Computed values

Crystal, Symmetry, System, Functional, Remark, Result
Ta3In, P4/mmm, -, HSE06, without LO-TO splitting, ω_max(Γ) 187 1/cm
tetragonal iridium silicide Ir₂Si, "I4/mmm, no. 139", at the lattice parameters of Pt₂Si, r²SCAN, -, density of states N(E) averaged over approximately EF ± 0.2 eV 0.796 states/eV per atom; Fermi velocity averaged over the Fermi surface 6.650 10⁵ m/s
orthorhombic CN₃Ta₂W₂, "Pmm2, no. 25", -, AM05, -, calculated band gap 0.00 eV
InBi2AsTa4O16, P1, -, GGA-PBEsol, -, bulk modulus 117 GPa
trigonal AsBiCaMg₂, "P3m1, no. 156", -, HSE06, -, calculated direct band gap 1.179 eV
triclinic NOS₂, "P1̄, no. 2", -, HSE06+D3(BJ), -, calculated band gap 2.94 eV
tetragonal AsCa₂Cs₂Sb, "P4mm, no. 99", -, vdW-DF, -, electron band mass 0.21 m_e
monoclinic Fe₂CoPt₃ intermetallic, "P2/m, no. 10", -, GGA-PBEsol, -, density of states N(E) averaged over approximately EF ± 0.2 eV 0.860 states/eV per atom; near-EF spin polarization -53.88 %; highest spin moment of any atom 2.887 μ_B
hexagonal K₃Bi intermetallic, "P6₃/mmc, no. 194", at the lattice parameters of K₃Sb, LDA, -, calculated direct band gap 0.209 eV
monoclinic Al₃As₂InN₂, "Cm, no. 8", -, SCAN+rVV10, -, density of states N(E) averaged over approximately EF ± 0.2 eV 0.090 states/eV per atom
orthorhombic lanthanum indium sulfide LaInS₃, "Pnma, no. 62", -, GGA-PBEsol, -, "directionally averaged hole effective mass (harmonic mean) 0.534 m_e; shear modulus (VRH average) 25.74 GPa; Young's modulus (Voigt–Reuss–Hill average) 68.82 GPa; max. Γ phonon freq. (computed cell) 317.3 1/cm; VRH Poisson's ratio 0.337; speed of sound (longitudinal, polycrystalline) 4.530 km/s"
cubic NbPtAl intermetallic, "F4̄3m, no. 216", -, r²SCAN, -, V/N 18.4 Å3/atom
trigonal beryllium lead sulfide Be₂PbS₃, "P3̄m1, no. 164", -, SCAN+rVV10, -, density of states N(E) averaged over approximately EF ± 0.2 eV 0.085 states/eV per atom
trigonal GeSn₂Zr₃, "P3m1, no. 156", -, r²SCAN, -, crystal density 6.300 g/cc; mean nearest-neighbour distance 2.787 Å; lattice parameter along the a axis 3.870 Å; c 11.86 Å; ⟨d⟩ from the Zr site to its 4 NNs 2.824 Å
vacancy-ordered double perovskite Br₆Cs₂Hf, -, -, LDA, -, calculated band gap 2.91 eV
orthorhombic bismuth zirconium oxide Bi₂ZrO₅, "Cmc2₁, no. 36", -, r²SCAN, -, "directionally averaged hole effective mass (harmonic mean) 2.440 m_e; shear modulus (VRH average) 30.98 GPa; Young's modulus (Voigt–Reuss–Hill average) 69.71 GPa; VRH Poisson's ratio 0.125; speed of sound (longitudinal, polycrystalline) 3.140 km/s"
rhombohedral AsBr₆K₂Tl, "R3, no. 146", -, SevenNet-l3i5 (machine-learned potential), -, shear modulus (VRH average) 4.70 GPa; Young's modulus (Voigt–Reuss–Hill average) 12.23 GPa; c11 18.44 GPa; c12 9.41 GPa; c13 6.67 GPa; c33 12.88 GPa
tetragonal copper indium bromide CuInBr₄, "I4̄, no. 82", -, MS-PBEl, doubtful: it includes the strain energy of another functional's geometry, formation enthalpy -0.62 eV/atom
Cs2HgGeCl6, Fm-3m, -, GGA-PBEsol, -, lowest optical phonon frequency at Γ (imaginary shown as negative) 33.55 1/cm; mean high-frequency relative permittivity 6.551; direction-averaged n(0) 2.559; extraordinary minus ordinary refractive index 0.000
tetragonal Ta₃W₂Cu intermetallic, "P4/mmm, no. 123", -, r²SCAN, -, crystal density 16.60 g/cc; mean nearest-neighbour distance 2.752 Å; lattice parameter along the a axis 3.241 Å; c 9.277 Å; ⟨d⟩ from the Cu site to its 8 NNs 2.735 Å
rhombohedral cadmium manganese titanium oxide CdMn₂TiO₆, "R3, no. 146", at the lattice parameters of CdMn₂SnO₆, r²SCAN, -, magnetic moment 0.80 μ_B/atom
Y5SbAs4, Immm, -, SevenNet-0 (machine-learned potential), -, formation enthalpy -1.45 eV/atom
orthorhombic MgSSe₂TeZn₃, "Pmm2, no. 25", -, PET-OMAD-S (machine-learned potential), -, V/N 23.7 Å3/atom
monoclinic Mo₂S₄Te₂W, "Cm, no. 8", +1% uniaxial strain parallel to [010], PET-OMat-S+D3(BJ) (machine-learned potential), -, lowest optical phonon frequency at Γ (imaginary shown as negative) 87.87 1/cm
monoclinic Cl₄RbSTa, "C2, no. 5", (010) in-plane biaxial strain of -1%, HSE06, -, calculated band gap 3.47 eV
orthorhombic calcium strontium gallium silicide CaSrGaSi, "Amm2, no. 38", -, SCAN, -, calculated band gap 0.00 eV
LuSc2InN, P4/mmm, -, r²SCAN, -, V/N 18.5 Å3/atom
tetragonal TiGa₂Al intermetallic, "I4̄m2, no. 119", at the lattice parameters of ZrGa₂Al, r²SCAN, -, density of states N(E) averaged over approximately EF ± 0.2 eV 0.372 states/eV per atom; Fermi velocity averaged over the Fermi surface 5.679 10⁵ m/s; polarization-averaged intraband plasma energy 4.464 eV; Drude ħω_p (ab-plane component) 4.637 eV; intraband plasma frequency ωp (E ∥ c) 4.096 eV; ⟨ρλ⟩ (orientational average) 15.43 10⁻¹⁶ Ω m²
BeHg3Te4, P-43m, -, HISS+SOC, -, calculated band gap 0.95 eV
LaCo2Ag, P4/mmm, -, r²SCAN, "doubtful: the cells may be in different spin or electronic states, so their differences needn't come from the stated change", magnetic moment 0.38 μ_B/atom
orthorhombic aluminum niobium carbide AlNb₂C₂, "Immm, no. 71", -, HSE06, -, calculated band gap 0.00 eV
trigonal ordered AlAs₀.₂₅P₀.₇₅, "P3m1, no. 156", -, GGA-PBEsol, -, "c13 43.26 GPa; c33 165.2 GPa; c44 34.40 GPa; VRH Poisson's ratio 0.281; empirically estimated Vickers hardness 6.407 GPa; speed of sound (longitudinal, polycrystalline) 7.164 km/s"